Simulation summary

ZrN (Fm-3m), free-standing 3.04 nm thick (111) film, 23 atomic layers, both faces Zr-terminated, 300 K, current along [10-1]
functional: PBEsol + non-self-consistent spin-orbit coupling on rescaled r2SCAN geometries
remark: not checked against measurements; functionals differ widely on its moments; run without spin, though it may be magnetic
ballistic conductance per width: 28.0 G₀/nm
ballistic conductance per cross-sectional area: 0.717 ×10¹⁵ S/m²
ratio to the bulk's ballistic conductance per area: 0.629
ratio to the bulk's conductivity (at the same constant relaxation time): 0.358

the aqueous cleavage of the Si-N bond of Si(OH)3-NHSiH3 (a cluster model of silicon nitride) by HF2⁻, 1 further explicit water, etchant at 1 mol/L, associative path
functional: ωB97M-V/SMD//B3LYP-D4
remark: this method missed its lab check; with so few waters the separated reactants lie too high, so the etchant seems too reactive
electronic energy of the product complex relative to the separated reactants: -90.8 kJ/mol

SiGe oxide etching by HF₂⁻(aq) (cluster Ge(OH)F₂-OSiH₃, Ge-O bond broken), microsolvated by 3 extra waters, 1 mol/L etchant, associative route
functional: PBE0-D3(BJ)/SMD//B3LYP-D4
remark: this method missed its lab check
Gibbs energy barrier at 25 °C (largest rise from the reactants or any minimum reached first, even off the path): 41.5 kJ/mol
log10 of the Eyring rate per bond in s⁻¹ (25 °C, 1 mol/L of etchant): 5.5

CH₃ on C₆H₆-precovered Mo(110) (1.7 C₆H₆/nm²), periodic surface cell of 1.75 square nanometres
functional: optB88-vdW//rev-vdW-DF2
remark: the same calculation in rev-vdW-DF2 missed its lab check on clean surfaces
adsorption energy (negative if bound): -2.50 eV